{"compound": "gas-phase reaction GeMe3(NiPr2) → GeMe3(NHiPr) + propene", "method": "r2SCAN-D4//PBE0-D3(BJ)", "remark": "not checked against measurements", "ΔrH(298 K) [kJ/mol]": 56.5}
{"compound": "gas-phase reaction W((CH3)3CN)2(N(CH3)2)2 → W((CH3)3CN)2(N(CH3)2) + N(CH3)2", "method": "RPBE//PBE0-D3(BJ)", "remark": "not checked against measurements", "heat of reaction, ΔH, at 298 K [kJ/mol]": 291.1}
{"compound": "gas-phase reaction GaH2(OEt) → GaH3 + MeCHO", "method": "PBE0-D3(BJ)", "remark": "not checked against measurements", "ΔrH(298 K) [kJ/mol]": 131.0, "reaction entropy at 298 K and 1 bar [J/(mol K)]": 143}
{"compound": "gas-phase reaction WOF → WF + O", "method": "optB88-vdW//PBE0-D3(BJ)", "remark": "not checked against measurements", "heat of reaction, ΔH, at 298 K [kJ/mol]": 791.7}
{"compound": "gas-phase reaction Sb(OEt)3 + H2O → Sb(OH)(OEt)2 + EtOH", "method": "PBE0-D3(BJ)", "remark": "not checked against measurements", "ΔrH(298 K) [kJ/mol]": 1.3, "reaction entropy at 298 K and 1 bar [J/(mol K)]": 25}
{"compound": "gas-phase reaction CuCl → Cu + Cl", "method": "r2SCAN-D4//PBE0-D3(BJ)", "heat of reaction, ΔH, at 298 K [kJ/mol]": 372.9}
{"compound": "the gas-phase oxygen transfer Rh(acac) + N2O → RhO(acac) + N2", "system": "acac: acetylacetonate", "method": "PBE0-D3(BJ)//ωB97X-D3(BJ)", "remark": "the same calculation in ωB97M-V missed its lab check on transition metals' reaction enthalpies; a ground state's spin is unsure", "reaction enthalpy ΔH_r (298 K) [kJ/mol]": -196.2}
{"compound": "gas-phase silylation reaction NbCl5 + SiH4 → Nb(SiH3)Cl4 + HCl", "method": "ωB97M-V//ωB97X-D3(BJ)", "remark": "not checked against measurements", "reaction enthalpy ΔH_r (298 K) [kJ/mol]": 84.2, "Δ_rG(100 °C, 1 bar) [kJ/mol]": 76.1, "Δ_rG(200 °C, 1 bar) [kJ/mol]": 73.9, "Δ_rG(300 °C, 1 bar) [kJ/mol]": 71.6, "Δ_rG(400 °C, 1 bar) [kJ/mol]": 69.2}